When a Ti-on-Al substitution (Ti_{Al}) (site 1 of 2) in D022 tantalum trialuminide (with 6.67% titanium) is calculated with PBEsol, the near-Fermi-level density of states (DOS, window half-width ≈ 0.4 eV) is 0.289 states/eV per atom.